DFT results

[r²SCAN + a Boltzmann size-effect model] Cu2 Sc1 Si2 [I4/mmm, tetragonal], (101) surface orientation, [010] transport direction, no grain boundaries, purely diffuse surface scattering (remark: not checked against measurements; its bulk resistivity comes from a calculation that missed its lab check): electrical resistivity as a 5 nm thin film at 295 K = 30.3 micro-ohm cm, electrical resistivity as a 10 nm thin film at 295 K = 20.4 micro-ohm cm, electrical resistivity as a 20 nm thin film at 295 K = 14.9 micro-ohm cm
[transition-state theory on HSE06-D3(BJ)//r²SCAN+rVV10] NH₂/NH-terminated amorphous Si₃N₄ (4.3 NH₂/nm², 4.3 NH/nm²), reaction N-H* + Si2Cl6 → N-SiCl3* + SiHCl3, 1.16 nm² supercell, gas pressure 10 Pa (remark: r2SCAN+rVV10 missed its lab check on sticking probabilities; a higher saddle may lie on the way; includes a surface proton's move; its edge-sharing tetrahedra may be unusually reactive; one patch of a glass that a learned potential made; the slab has a lower form; with estimated vibrations): log10(r_net / s⁻¹) per site at 150 °C, competing reactions neglected = 2.8, log10(r_net / s⁻¹) per site at 250 °C, competing reactions neglected = 3.5, log10(r_net / s⁻¹) per site at 350 °C, competing reactions neglected = 2.7, log10(r_net / s⁻¹) per site at 450 °C, competing reactions neglected = 2.1